Calculated properties

A sheet of InTe (in the InSe lattice) was studied in DFT (PBE), where its ionization potential equals 5.0 eV.
A sheet of GeBiSbTe4 was studied in HSE06@PBE (remark: doubtful), where its ionization potential equals 4.7 eV.
A sheet of WSeTe was studied in HSE06 hybrid DFT (remark: doubtful), where its ionization potential equals 4.9 eV.
Within WC, a sheet of Ga4TeSe2S (remark: doubtful) is found to have an ionization potential of 5.4 eV.
A sheet of BaSn3O4 was studied in DFT (PBE) (remark: doubtful), where its ionization potential equals 3.0 eV.
Within DFT (PBEsol), a sheet of Bi2S3 (in the Bi2Se3 lattice) is found to have an ionization potential of 6.5 eV.
Within RPBE, a sheet of MnBi2Te4 is found to have an ionization potential of 4.8 eV.
A sheet of ordered InTe0.5Se0.5 (ε_biax = +1.5% in plane) was studied in DFT-LDA (remark: doubtful), where its ionization potential equals 5.9 eV.
Within r²SCAN+rVV10, a sheet of GeSe is found to have an ionization potential of 4.4 eV.
A sheet of CdTeMoO6 was studied in PBE0@PBE, where its ionization potential equals 9.3 eV.
Within DFT (PBEsol), a sheet of Al6Se5S is found to have an ionization potential of 6.0 eV.
A sheet of ordered Sn0.5Ge0.5Se (ε_biax = +3.6% in plane) was studied in HSEsol, where its ionization potential equals 5.6 eV.
A sheet of GaS (εyy = +6%, other strain components zero, y in-plane and ⊥ shortest lattice vector) was studied in DFT (PBE), where its ionization potential equals 6.1 eV.
Within revPBE+D3(BJ), a sheet of O3Br is found to have an ionization potential of 8.1 eV.
A sheet of TiSn2S6 (ε_biax = +1.5% in plane) was studied in DFT (PBEsol), where its ionization potential equals 6.5 eV.
A sheet of MoS2 (+1.2% biaxial strain in its plane) was studied in DFT-LDA, where its ionization potential equals 5.9 eV.